First-principles data

formula; symmetry; case; theory; remark; result
Co4AlSiO8; #216; -; DFT-PBEsol; -; calculated bandgap energy 0.0 eV
Pt; -; substitutional Au atom, 1 in every 27 substituted; revPBE; doubtful; D(E) averaged from about 0.4 eV below to about 0.4 eV above EF 1.508 states/eV per atom